{"compound": "orthorhombic HfO2", "space_group": "Pca21", "system": "C-C pair (C_O–C_O), charge -1, spin 1/2, on the O site with 4 Hf at a mean 2.18 Å and the O site with 4 Hf at a mean 2.18 Å, about C1 symmetry, nucleus: Hf with 5 O at 2.07 to 2.22 Å and 2 C at 2.14 to 2.18 Å, 2.18 Å from the atom with the most spin", "method": "HSE06", "remark": "hardly checked against measurements for such a metal; the electron may be partly the host's own; the orbital term is left out, and may be large; the isotropic part lacks core polarization", "¹⁷⁷Hf principal hyperfine coupling constant (smallest in magnitude) [MHz]": -9.81, "intermediate-magnitude principal value of the ¹⁷⁷Hf hyperfine tensor [MHz]": -10.8, "hafnium-177 hyperfine interaction tensor eigenvalue farthest from zero [MHz]": -11.1}